Task: estimate the r²SCAN result for a periodically ordered alloy containing 1 Be_In per 8 In lattice sites in InP in F4̄3m (electrically neutral F4̄3m cell of In₇BeP₈, shear loading along [112̄] on (111), fully relaxed apart from the imposed shear).
Answer: true stress in shear at 21% strain 3.69 GPa, true stress in shear at 24.5% strain 4.04 GPa, true stress in shear at 28% strain 4.34 GPa, true stress in shear at 31.5% strain 4.58 GPa, true stress in shear at 35% strain 4.78 GPa and true stress in shear at 38.5% strain 4.92 GPa

Q: What does GGA-PBEsol give for HfB₂ in P6/mmm (AlB₂-type phase, under pure shear stress on (101̄0) along [1̄21̄0])?
A: The true stress in shear at 1.4% strain is 3.87 GPa, the true stress in shear at 3.5% strain is 9.64 GPa, the true stress in shear at 7% strain is 19.0 GPa, the true stress in shear at 10.5% strain is 27.8 GPa, the true stress in shear at 14% strain is 35.6 GPa and the true stress in shear at 17.5% strain is 41.9 GPa.

Q: What does GGA-PBEsol give for HfO₂ in Pca2₁ (polar orthorhombic cell, lattice parameters b < c < a, shear along [100] on (001), other stresses fully relaxed)?
A: The true stress in shear at 1.4% strain is 1.34 GPa, the true stress in shear at 3.5% strain is 3.27 GPa, the true stress in shear at 5.2% strain is 4.75 GPa, the true stress in shear at 6.1% strain is 5.38 GPa, the true stress in shear at 7% strain is 5.92 GPa and the true stress in shear at 7.9% strain is 6.22 GPa.